Simulation summary

At the rev-vdW-DF2 on r2SCAN+rVV10 geometries level, the reaction Si-C + HCl → Si-Cl + H-C of one molecule with one Si-C bond in H-free amorphous silicon oxycarbide with 9 at.% C (Si$_{42}$C$_{10}$O$_{64}$ model) (at a representative 1.89 Å Si–C bond, with the attacked Si coordinated by 2 O and 2 C, and the leaving C by 4 Si at 84°, 103° and 112° to that bond) (remark: not checked against measurements; the glass is a bond-switching model) shows an energy of the unreacted molecule adjacent to the bond vs. the isolated molecule and guest-free glass of 1.54 eV.
According to r2SCAN, a $\mathrm{Ag_{Zn}}$-$\mathrm{N_{O}}$ pair in wurtzite zinc oxide [P6$_3$mc, no. 186] (charge state -1, C_3v symmetry) has an average distance between the defect N atom and 3 neighboring Zn atoms of 1.914 angstrom and a net spin magnetic moment of 1 μB.